| Crystal | Symmetry | Case | Functional | Remark | Result |
|---|---|---|---|---|---|
| V₆AgSe₈ | R-3, rhombohedral | - | SevenNet-l3i5 (machine-learned potential) | - | G_VRH 18.11 GPa; VRH-averaged elastic modulus E 49.52 GPa; elastic modulus C11 76.81 GPa; elastic modulus C12 43.87 GPa; elastic modulus C13 47.50 GPa; elastic modulus C33 156.9 GPa |
| VCoGe | P4/nmm, tetragonal | - | LDA | doubtful: it includes the strain energy of another functional's geometry | energy per atom referenced to the F-43m atomic arrangement 365.4 meV atom⁻¹ |
| CoCu₅ | Cmmm, orthorhombic | P = 5 GPa | AM05 | - | average volume per atom 10.8 Å3/atom |
| Cd3Zn3S2Se4 | Pm | - | DD-r²SCANH | - | theoretical band-gap energy 1.96 eV |